DFT results

CoNiSi2 [P21/m] / r2SCAN meta-GGA / shear modulus: 83 GPa / Young's modulus: 218 GPa
CuVO2 [C2/m] / r2SCAN+U / shear modulus: 51 GPa / Young's modulus: 138 GPa
PtZrO4 [P-421m] / r2SCAN meta-GGA / shear modulus: 81 GPa / Young's modulus: 218 GPa
Hf4Sn2N3 [R-3m] / r2SCAN meta-GGA / shear modulus: 53 GPa / Young's modulus: 142 GPa
Ta4Sb7Se17 [P3] / r2SCAN+D4 / shear modulus: 11 GPa / Young's modulus: 30 GPa
Ge2Si [I4/mmm] / r2SCAN meta-GGA / shear modulus: 45 GPa / Young's modulus: 113 GPa
Sc7IrBr12 [R-3] / r2SCAN+rVV10 / shear modulus: 19 GPa / Young's modulus: 47 GPa
NaLuO2 [R-3m] / r2SCAN meta-GGA / shear modulus: 66 GPa / Young's modulus: 163 GPa